Calculated properties

1. CH3CH2CH adsorbed on Ru(10-15): r2SCAN+rVV10//rev-vdW-DF2 (remark: the same calculation in rev-vdW-DF2 missed its lab check) formation energy relative to CH₄(g) and H₂(g) 1.53 eV